First-principles data

At the PBEsol ΔSCF on r2SCAN+rVV10 geometries level, a surface Ga atom (bonded to 5 O; 1.7 Å below the adsorbate-free surface's top heavy atom) beside reacted HCl (split into Cl (on Ga) and H (on O)) on bare (010)-oriented β-Ga₂O₃ surface (at a coverage of 0.73/nm²) (remark: its lab check passed, but had no case like this; the surface is metastable, as it has a lower form; its calibration, in a metal, may not carry over; other products may be lower) shows a Ga 2p3/2 binding energy (referenced to the vacuum level of the adsorbate-free surface, calibrated to one measured line) of 1122.99 eV.
According to HSE06 ΔSCF on r2SCAN+rVV10 geometries, a surface Ga atom (bonded to 3 N, and to C of the adsorbate; 0.1 Å above the adsorbate-free surface's top heavy atom) beside intact adsorbed AlEt3 on bare, unpassivated (10-10) GaN (at a coverage of 1.01/nm²) (remark: its lab check passed, but had no case like this; its calibration, in a metal, may not carry over; at best metastable, as a reacted form is lower) has a Ga 2p3/2 binding energy (referenced to the vacuum level of the adsorbate-free surface, calibrated to one measured line) of 1121.70 eV.
According to r2SCAN ΔSCF on r2SCAN+rVV10 geometries, a Ga atom (in C2H6Ga; bonded to 2 C, and to C of the surface) of reacted GaMe3 (split into C2H6Ga (on C) and CH3 (on Si)) on non-passivated (11-20) surface of 4H-SiC (at a coverage of 0.93/nm²) (remark: its lab check passed, but had no case like this; its calibration, in a metal, may not carry over; other products may be lower) has a Ga 2p3/2 binding energy (referenced to the vacuum level of the adsorbate-free surface, calibrated to one measured line) of 1122.66 eV.
At the PBEsol ΔSCF on r2SCAN+rVV10 geometries level, a Ga atom (in C2H6Ga; bonded to 2 C, and to 3 Pt of the surface) of the adsorbed product of the step GaMe3 → GaMe2* + Me* on clean Pt(111) (at a coverage of 0.94/nm²) (remark: its lab check passed, but had no case like this; the program warned about the relaxation's electronic state; its calibration, in a metal, may not carry over; the product may have lower forms) shows a binding energy of the Ga 2p3/2 photoemission line (zero at the Fermi level, calibrated using one measured line) of 1115.81 eV.
According to r2SCAN ΔSCF on r2SCAN+rVV10 geometries, a surface Ga atom (bonded to 3 As, and to F of the adsorbate; 0.2 Å below the adsorbate-free surface's top heavy atom) beside reacted F2 (split into F (on As) and F (on Ga)) on bare, unpassivated (110) GaAs (at a coverage of 0.74/nm²) (remark: its lab check passed, but had no case like this; its calibration, in a metal, may not carry over; other products may be lower) has a Ga 2p3/2 binding energy (referenced to the vacuum level of the adsorbate-free surface, calibrated to one measured line) of 1121.78 eV.
At the RPBE ΔSCF on r2SCAN+rVV10 geometries level, a Ga atom (in C2H5Ga; bonded to C, and to 3 Ta of the surface) of reacted GaEt3 (split into C2H5Ga (on Ta), C2H5 (on Ta), C2H4 (on Ta) and H (on Ta)) on clean Ta(110) (at a coverage of 0.81/nm²) (remark: its lab check passed, but had no case like this; its calibration, in a metal, may not carry over; other products may be lower) shows a binding energy of the Ga 2p3/2 photoemission line (zero at the Fermi level, calibrated using one measured line) of 1115.93 eV.
According to r2SCAN ΔSCF on r2SCAN+rVV10 geometries, a surface Ga atom (bonded to 3 As, and to O of the adsorbate; 0.6 Å below the adsorbate-free surface's top heavy atom) beside intact adsorbed acetylacetone (enol) on bare, unpassivated (110) In₀.₅Ga₀.₅As (at a coverage of 0.69/nm²) (remark: its lab check passed, but had no case like this; the alloy is an ordered stand-in; its calibration, in a metal, may not carry over) has a Ga 2p3/2 binding energy (referenced to the vacuum level of the adsorbate-free surface, calibrated to one measured line) of 1121.96 eV.
According to HSE06 ΔSCF on r2SCAN+rVV10 geometries, a Ga atom (in C2H6Ga; bonded to 2 C, and to 2 O of the surface) of the adsorbed product of the step O-H* + GaMe3 → O-GaMe2* + CH4 on hydroxylated bixbyite In2O3(111), with 3.4 bridging OH per nm² (coverage 0.56 per nm²) (remark: its lab check passed, but had no case like this; its calibration, in a metal, may not carry over; the product may have lower forms) has a Ga 2p3/2 binding energy (referenced to the vacuum level of the adsorbate-free surface, calibrated to one measured line) of 1121.08 eV.
At the r2SCAN ΔSCF on r2SCAN+rVV10 geometries level, a Ga atom (bonded to 3 C, and to O of the surface) of intact adsorbed GaMe3 on F-terminated amorphous HfO₂ (6.7 F nm⁻²) (at a coverage of 0.84/nm²) (remark: its lab check passed, but had no case like this; one small patch, and a learned potential made the glass; the surface is metastable, as it has a lower form; its calibration, in a metal, may not carry over) shows a Ga 2p3/2 binding energy (referenced to the vacuum level of the adsorbate-free surface, calibrated to one measured line) of 1122.38 eV.